First-principles data

r²SCAN+U+rVV10 predicts that Li4Cr5F30 (space group P-1, No. 2) has a shear modulus of 20 GPa and a Young's modulus of 48 GPa.